Computed values

Compound & Case & Theory & Remark & E$_{bind}$(H) referenced to H interstitial 3.9 Å deep in a-SiO$_2$, E$_F$ = E$_V$ of GaN, positive for binding [eV] & H passivation (binding) energy vs. interstitial H at 3.9 Å depth in amorphous SiO$_2$, E$_F$ − E$_V$ = E$_g$/2 in GaN, positive if bound [eV] \\
\hline
an O vacancy with added H near the interface of SiO2 on the polar faces of GaN & 1.2 Å into the amorphous SiO2 from interface 1, the Ga face, (0001), of GaN against SiO2 & HSE06 & one site in one model; the passivant doesn't stay bonded at the defect; includes a wider rearrangement of the stack; not checked against measurements & -1.04 & -1.04 \\